Simulation summary

According to PET-MAD-S 1.6 (machine-learned potential), Cd6ZnS3Te4 (R3m) has a bulk modulus B of 46 GPa.
At the r2SCAN level, Y<sub>2</sub>C (diyttrium carbide) (No. 166) shows a bulk modulus B of 66 GPa.
According to HSE06, ScGaGe (No. 63) has a bulk modulus B of 87 GPa.
According to SevenNet-0 (machine-learned potential), monoclinic LuNbS₄ (C2/c) has a bulk modulus B of 52 GPa.
At the PET-OMat-S (machine-learned potential) level, MgCd7S4Se4 (P3m1) shows a bulk modulus B of 49 GPa.
At the MACE-MPA-0 (machine-learned potential) level, RuCoCuAl (P4mm) shows a bulk modulus B of 183 GPa.
At the HSE06 level, ZrGa<sub>6</sub> (No. 225) shows a bulk modulus B of 78 GPa.
According to PBEsol, Ba<sub>4</sub>Mg<sub>3</sub>Li (No. 123) has a bulk modulus B of 16 GPa.
At the MACE-MPA-0 (machine-learned potential) level, In<sub>6</sub>Ga<sub>2</sub>N (No. 225) (remark: doubtful: the cell is unstable against strain in DFT) shows a bulk modulus B of 39 GPa.
At the r2SCAN level, MgCo<sub>2</sub> (No. 227) shows a bulk modulus B of 128 GPa.
At the PET-OMat-S (machine-learned potential) level, Mo<sub>3</sub>Fe (No. 223) (constrained to the V<sub>3</sub>Fe lattice) shows a bulk modulus B of 492 GPa.
At the SevenNet-0 (machine-learned potential) level, Cr<sub>7</sub>Ga (No. 139) shows a bulk modulus B of 139 GPa.
According to PET-OMat-S (machine-learned potential), Pb<sub>7</sub>S<sub>2</sub>Se<sub>2</sub>Te<sub>3</sub> (No. 12) has a bulk modulus B of 40 GPa.
At the PBEsol level, Mg<sub>3</sub>Cu<sub>2</sub>In<sub>2</sub> (No. 166) shows a bulk modulus B of 61 GPa.
At the PET-OMAD-S (machine-learned potential) level, In<sub>3</sub>Al<sub>3</sub>As<sub>4</sub>Sb<sub>2</sub> (No. 8) shows a bulk modulus B of 54 GPa.
According to PET-MAD-S 1.6 (machine-learned potential), cubic perovskite BaNbO<sub>3</sub> (No. 221) has a bulk modulus B of 170 GPa.
At the PBEsol level, NbMo<sub>3</sub> (No. 71) shows a bulk modulus B of 256 GPa.
According to optB88-vdW, AuPbSb (No. 216) (constrained to the AuSnSb lattice) has a bulk modulus B of 74 GPa.
According to PBEsol, BaCuSn2 (Cmcm) has a bulk modulus B of 54 GPa.
At the r2SCAN level, TiV<sub>2</sub>W (No. 71) shows a bulk modulus B of 189 GPa.
At the EAM (force field) level, CoNi3Ag2 (P3m1) shows a bulk modulus B of 123 GPa.
At the MACE-MPA-0 (machine-learned potential) level, Nb<sub>4</sub>B<sub>2</sub>PtSe (No. 187) shows a bulk modulus B of 138 GPa.
According to SevenNet-0 (machine-learned potential), Fe3CoNi12 (P4/mmm) has a bulk modulus B of 179 GPa.
According to rev-vdW-DF2, La2CI2 (P-3m1) has a bulk modulus B of 31 GPa.